r2SCAN ΔSCF on r2SCAN+rVV10 geometries gives a surface O atom (bonded to Si, and to Sn of the adsorbate; 0.3 Å below the adsorbate-free surface's top heavy atom) beside the adsorbed product of the step O-SnCl* + Sb(SiMe3)3 → O-Sn(Sb(SiMe3)2)* + SiMe3Cl (earlier: SnCl2 binds at O-H and loses Cl as HCl) on (101)-oriented α-cristobalite SiO2 with a single-silanol surface concentration of 4.9 × 10¹⁴ cm⁻² (coverage 0.61 × 10¹⁴ cm⁻²) (remark: its lab check passed, but had no case like this; the product may have lower forms) an O 1s CLS in the initial-state approximation, relative to the substrate peak of -1.11 eV.
r2SCAN ΔSCF on r2SCAN+rVV10 geometries gives a surface O atom (bonded to 4 La; 1.0 Å below the adsorbate-free surface's top heavy atom) beside reacted Si2H6 (split into SiH3 (on O) and SiH3 (on La)) on La2O3(0001) (hexagonal phase, clean surface) (coverage 0.83 × 10¹⁴ cm⁻²) (remark: its lab check passed, but had no case like this; the substrate's O line converged slowly; other products may be lower) an O 1s CLS in the initial-state approximation, relative to the substrate peak of -0.25 eV.